First-principles data

- TaPt2 (Immm), +1.2% shear strain between [100] and [010]: DFT-r2SCAN mean distance to the nearest neighbour 2.779 Å, shortest distance from Pt to its first shell of neighbours 2.779 Å, longest distance from Pt to its first shell of neighbours 2.873 Å
- Mn2Ge (P63/mmc), +1.5% shear strain between [0001] and [11-20]: DFT-r2SCAN mean distance to the nearest neighbour 2.515 Å, shortest distance from Ge to its first shell of neighbours 2.451 Å, longest distance from Ge to its first shell of neighbours 2.800 Å
- RuSeF (P3m1), on the lattice of RuSF: r2SCAN+rVV10 mean distance to the nearest neighbour 2.302 Å, mean distance from the Se site to its 3 nearest neighbours 2.358 Å
- Au2Al2SeS3 (Cm), on the lattice of Au2Ga2SeS3: DFT-HSE06 mean distance to the nearest neighbour 2.318 Å, mean distance from the Al site to its 4 nearest neighbours 2.376 Å
- HfNbCu2Si4 (P4mm), on the lattice of TiNbCu2Si4: DFT-r2SCAN mean distance to the nearest neighbour 2.471 Å, mean distance from the Hf site to its 12 nearest neighbours 2.770 Å
- AlB2N2P (I-4m2), +3% uniaxial strain along [001], other dimensions held: DFT-r2SCAN mean distance to the nearest neighbour 1.790 Å, shortest distance from B to its first shell of neighbours 1.734 Å, longest distance from B to its first shell of neighbours 1.923 Å
- MnNiO2 (Cmmm), at 8 GPa: DFT-PBEsol (remark: doubtful) mean distance to the nearest neighbour 2.059 Å, shortest distance from Ni to its first shell of neighbours 2.055 Å, longest distance from Ni to its first shell of neighbours 2.105 Å
- Ni2AlGa (P4/mmm), on the lattice of Pd2AlGa: DFT-r2SCAN mean distance to the nearest neighbour 2.650 Å, mean distance from the Ni site to its 8 nearest neighbours 2.650 Å
- K3TaS2Se2 (Fmm2), on the lattice of Rb3TaS2Se2: DFT-r2SCAN mean distance to the nearest neighbour 2.701 Å, mean distance from the K site to its 6 nearest neighbours 3.483 Å
- LuTaS4 (C2/c), +1.5% uniaxial strain along [001], other dimensions held: DFT-HSE06 mean distance to the nearest neighbour 2.430 Å, shortest distance from Lu to its first shell of neighbours 2.689 Å, longest distance from Lu to its first shell of neighbours 2.877 Å
- CdZn5S4Te2 (P3m1), on the lattice of MgZn5S4Te2: DFT-r2SCAN mean distance to the nearest neighbour 2.408 Å, mean distance from the Cd site to its 4 nearest neighbours 2.732 Å
- Cd4SnTe5 (R3m), on the lattice of Cd4ZnTe5: DFT-HSE06 mean distance to the nearest neighbour 2.784 Å, mean distance from the Sn site to its 4 nearest neighbours 3.008 Å
- Li2CsCl3 (Immm), on the lattice of Li2TlCl3: DFT-HSE06 mean distance to the nearest neighbour 2.537 Å, mean distance from the Cs site to its 8 nearest neighbours 3.403 Å
- YbNi2Si2 (I4/mmm), +1.5% biaxial strain in the (100) plane, other dimensions held: DFT-r2SCAN mean distance to the nearest neighbour 2.443 Å, shortest distance from Yb to its first shell of neighbours 3.057 Å, longest distance from Yb to its first shell of neighbours 3.143 Å
- YPdSi2 (R-3m), on the lattice of YPdGe2: DFT-r2SCAN mean distance to the nearest neighbour 2.640 Å, mean distance from the Si site to its 3 nearest neighbours 2.510 Å
- Sr2ZnSe2F2 (P-4m2), on the lattice of Sr2ZnTe2F2: DFT-HSE06 mean distance to the nearest neighbour 2.585 Å, mean distance from the Se site to its 2 nearest neighbours 2.619 Å
- HfSSe (P3m1), -4.5% biaxial strain in the (0001) plane, other dimensions held: r2SCAN+D3(BJ) mean distance to the nearest neighbour 2.540 Å, shortest distance from Se to its first shell of neighbours 2.624 Å, longest distance from Se to its first shell of neighbours 2.624 Å
- Ruddlesden-Popper Sr3Fe2O6 (I4/mmm), +3% shear strain between [001] and [110]: DFT-r2SCAN (remark: not the ground state) mean distance to the nearest neighbour 2.087 Å, shortest distance from Fe to its first shell of neighbours 1.893 Å, longest distance from Fe to its first shell of neighbours 1.977 Å
- Ga3NPAs (Imm2), on the lattice of Al3NPAs: DFT-r2SCAN mean distance to the nearest neighbour 2.189 Å, mean distance from the Ga site to its first shell of neighbours 2.194 Å
- Ge2Si (I-4m2), +1.5% shear strain between [001] and [110]: DFT-r2SCAN mean distance to the nearest neighbour 2.405 Å, shortest distance from Si to its first shell of neighbours 2.398 Å, longest distance from Si to its first shell of neighbours 2.415 Å
- AlBN2 (Cm), +1.5% biaxial strain in the (001) plane, other dimensions held: r2SCAN+rVV10 mean distance to the nearest neighbour 1.594 Å, shortest distance from N to its first shell of neighbours 1.500 Å, longest distance from N to its first shell of neighbours 1.527 Å
- CaB2TiO6 (R-3c), on the lattice of CaB2HfO6: DFT-HSE06 mean distance to the nearest neighbour 1.557 Å, mean distance from the Ti site to its 6 nearest neighbours 1.981 Å
- LaAgCdSb2 (P3m1), +1.5% shear strain between [11-20] and [1-100]: DFT-HSE06 mean distance to the nearest neighbour 2.924 Å, shortest distance from La to its first shell of neighbours 3.210 Å, longest distance from La to its first shell of neighbours 4.018 Å
- MnRuNiAl (F-43m), +2.25% uniaxial strain along [001], other dimensions held: DFT-r2SCAN mean distance to the nearest neighbour 2.563 Å, shortest distance from Mn to its first shell of neighbours 2.563 Å, longest distance from Mn to its first shell of neighbours 2.563 Å
- Hf4NiZn (Cmmm), on the lattice of Hf4PdZn: DFT-r2SCAN mean distance to the nearest neighbour 2.880 Å, mean distance from the Ni site to its 12 nearest neighbours 2.982 Å
- fluorite-type SrCl2 (Fm-3m), +2.4% biaxial strain in the (111) plane, other dimensions held: DFT-r2SCAN mean distance to the nearest neighbour 3.042 Å, shortest distance from Cl to its first shell of neighbours 3.042 Å, longest distance from Cl to its first shell of neighbours 3.088 Å
- MnCo2Sn (Fm-3m), +3% uniaxial strain along [110], other dimensions held: DFT-r2SCAN mean distance to the nearest neighbour 2.574 Å, shortest distance from Co to its first shell of neighbours 2.572 Å, longest distance from Co to its first shell of neighbours 2.634 Å
- Cu2Ga2Ge (P-3m1), on the lattice of Rh2Ga2Ge: DFT-r2SCAN mean distance to the nearest neighbour 2.506 Å, mean distance from the Cu site to its 11 nearest neighbours 2.676 Å
- Ca4P2ClBr (P2/m), on the lattice of Sr4P2ClBr: DFT-r2SCAN mean distance to the nearest neighbour 3.045 Å, mean distance from the Ca site to its 6 nearest neighbours 3.160 Å
- Sr4Br3Cl5 (Pm), +3.6% shear strain between [100] and [010]: DFT-r2SCAN mean distance to the nearest neighbour 2.960 Å, shortest distance from Br to its first shell of neighbours 3.029 Å, longest distance from Br to its first shell of neighbours 3.149 Å
- cubic TiS2 (Fd-3m), +4.5% shear strain between [110] and [001]: DFT-PBEsol mean distance to the nearest neighbour 2.401 Å, shortest distance from Ti to its first shell of neighbours 2.392 Å, longest distance from Ti to its first shell of neighbours 2.419 Å
- NaTlCdSe2 (C2/m), on the lattice of NaTlCdTe2: DFT-PBEsol mean distance to the nearest neighbour 2.848 Å, mean distance from the Se site to its first shell of neighbours 3.110 Å